Calculated properties

Calculations on an In atom (with a share of the trapped electrons; neighbours O at 2.07, 2.30 and 2.31 Å; nearest metal In at 2.80 Å; 1.41 Å from the defect) at an O vacancy holding one H (charge -1; as H on metal; the missing O was bonded to 2 In and 1 Zn; nearest metals In at 1.4 Å, In at 2.4 Å, Zn at 2.6 Å, Ga at 3.1 Å and In at 3.7 Å) in amorphous InGaZnO4 of low density (4.75 g/cm³) with r²SCAN (remark: such values missed their lab check, which had only other elements; a learned potential made the glass; metals trap two of the electrons, and in HSE06 such forms are almost never as stable as charge +1) yield a nuclear quadrupole interaction constant C_Q(¹¹⁵In) of -405 MHz and an asymmetry ηQ of the quadrupole coupling tensor of 0.17.